Q: What does vdW-DF2 give for Ga$_{5}$AlP$_{5}$As [Cm] (+1% biaxial strain in (001), no Poisson relaxation)?
A: The hole mass (harmonic mean over directions) is 0.244 m_e.